Simulation summary

formula & symmetry & method & remark & result \\
\hline
orthorhombic Ga2 O4 Sr1 & Pnma, orthorhombic & r²SCAN & the crystal is unstable & energy released on reaction with ice 0.33 eV per molecule \\
rhombohedral O13 Ti8 & R$\bar{3}$, rhombohedral & r²SCAN & the crystal is unstable & energy released on reaction with ice 2.93 eV per molecule \\
brownmillerite Ca$_2$Al$_2$O$_5$ & - & r²SCAN & - & energy released on reaction with ice 0.49 eV per molecule; first-step gravimetric water uptake from ice, relative to the starting solid 14.0 % \\
Ruddlesden–Popper Sr$_3$Ti$_2$O$_7$ & - & r²SCAN & - & energy released on reaction with ice 0.53 eV per molecule; first-step gravimetric water uptake from ice, relative to the starting solid 2.3 % \\